Computed values

According to PBEsol, calcite-type AlBO3 in R-3c (remark: without LO-TO splitting) has a highest phonon wavenumber at q = 0 (without LO–TO splitting) of 1246 cm⁻¹.
At the PBE level, NaCl-type NdTe (remark: without LO-TO splitting) shows a highest phonon wavenumber at q = 0 (without LO–TO splitting) of 136 cm⁻¹.
At the PET-OMat-S (machine-learned potential) level, Nb3Pt3SnGeSi2 in No. 6 (remark: doubtful: it relaxed to a cell whose proportions differ from the given one's by over 8%; without LO-TO splitting) shows a highest phonon wavenumber at q = 0 (without LO–TO splitting) of 410 cm⁻¹.
At the vdW-DF-cx level, NiAgCuIn in No. 47 (remark: without LO-TO splitting) shows a highest phonon wavenumber at q = 0 (without LO–TO splitting) of 228 cm⁻¹.